Simulation summary

When zinc-blende beryllium telluride is calculated with r2SCAN+rVV10, the volume is 23 Å³/atom.
We ran WC on Cd2SPo [I-42d] and found that its volume is 31 Å³/atom.
We ran PBEsol on Ta₃W₂Mo₂ [P1̄, no. 2] and found that its volume is 16 Å³/atom.
When WPd₈ [I4/mmm, no. 139] is calculated with PBEsol, the volume is 15 Å³/atom.
When TiTaCoRuAl₄ [Pmm2, no. 25] is calculated with PBEsol, the volume is 15 Å³/atom.
When La2Yb2Se5S [Cm] is calculated with r²SCAN, the volume is 26 Å³/atom.
We ran r²SCAN on ZrRh₈Sb₂ [Immm, no. 71] and found that its volume is 16 Å³/atom.
We ran PBEsol on SrCa₂MgAu₄ [R3̄m, no. 166] and found that its volume is 23 Å³/atom.